We ran LAK on r2SCAN geometries on an In atom (neighbours O at 2.02, 2.10, 2.11 and 2.12 Å; nearest metal Ga at 3.15 Å; 2.68 Å from the defect) at interstitial H (charge 0; as H on metal; nearest metals Zn at 1.7 Å, In at 2.1 Å, In at 2.7 Å, In at 3.1 Å and Ga at 3.3 Å) in amorphous form of InGaZnO4 (remark: a learned potential made the glass; the structure isn't a minimum in HSE06; the isotropic part lacks core polarization; this form is never the stable one in HSE06) and found that its ¹¹⁵In isotropic hyperfine coupling constant is -94.6 MHz, its ¹¹⁵In HFCC (smallest-magnitude principal component) is -91.7 MHz, its A_mid(¹¹⁵In) (hyperfine principal value of intermediate magnitude) is -93.1 MHz and its principal value of A(¹¹⁵In) with the largest magnitude is -99.1 MHz.